Computed values

- MnSb₂F₁₂, 2D sheet, in-plane uniaxial ε = +1.5%, ⊥ shortest lattice translation, other dimensions kept constant: PBEsol electron affinity 6.18 eV
- CdInAlO₄, 2D sheet: TPSS (remark: doubtful) electron affinity 4.46 eV
- ScTeCl, sheet: HSE06 electron affinity 4.55 eV
- WS₂, 2D sheet, in-plane uniaxial ε = +3.2%, ⊥ shortest lattice translation, other dimensions kept constant: PBEsol electron affinity 4.07 eV
- W₃S₄Se₂, 2D sheet: PBEsol (remark: doubtful) electron affinity 3.40 eV
- SnO, 2D sheet: r2SCAN electron affinity 2.37 eV
- CaH₂O₂, 2D sheet: PW91 electron affinity 1.27 eV
- Pt4Tl2Bi3Cl3, sheet: vdW-DF-cx (remark: doubtful) electron affinity 3.83 eV
- BiPN₂F₂, 2D sheet: PBEsol electron affinity 2.73 eV
- ScAlO3, sheet: HSEsol (remark: doubtful) electron affinity 5.41 eV
- GaSbSe₃, 2D sheet: LDA (remark: doubtful) electron affinity 5.13 eV
- TiHf₂S₄Se₂, 2D sheet: WC electron affinity 5.47 eV